First-principles data

With r2SCAN meta-GGA, we obtain for Mo substituting for Ti at the coincidence interface of C54 TiSi2(001) with Si-terminated 3C-SiC(111) (most stable site, one solute atom per 0.59 nm², matched at 3:7 surface cells, rotated by 10.7°, SiC strained by 1.6% and 1%, with a the shortest axis and c the longest) (remark: an idealized interface, with no sites tried inside the SiC) a shortest Mo-Si distance from the solute of 2.48 Å, a shortest Mo-Ti distance from the solute of 2.92 Å, a Bader charge of the Mo solute of 0.11 e and a Voronoi volume of the Mo solute of 14.0 Å³.